PBEsol run on Sn4ZnTe5 (I4, tetragonal) finished: cell volume per atom = 29.5 Å³ per atom
HSE06 run on ordered Al0.5Ga0.5As0.5Sb0.5 (Cc, monoclinic) finished: cell volume per atom = 25.9 Å³ per atom
PBEsol run on Ru3ZnGa2 (P4/mmm, tetragonal) (remark: without LO-TO splitting) finished: ω_max(Γ) = 237 cm⁻¹
HSE06 run on ScSnIO6 (P312, trigonal) finished: calculated E_g = 2.18 eV